crystal & system & method & remark & result \\
\hline
(100)-oriented MgO with a clean surface & ligand transfer O* + Hacnac → O-H* + acnac* (acnac = 4-iminopent-2-en-2-olate), which hands acnac to a top Mg atom (originally bonded to 5 O), 1.41 nm² cell & r2SCAN+rVV10 & - & Bader charge of the reacting Mg atom at the transition state 1.74 e; Bader charge of the reacting O atom at the transition state -1.62 e; Bader charge of the reacting H atom at the transition state 0.56 e; Bader charge of the reacting N atom at the transition state -1.39 e \\
NaCl-type AlN with 12.5% Li and 12.5% Ta substitution on the cation sublattice & stress-free, one quasi-random Al36Li6Ta6N48 cell & HSE06 on r2SCAN+rVV10 geometries & this method missed its lab check & computed band gap (counting any defect levels) 1.97 eV \\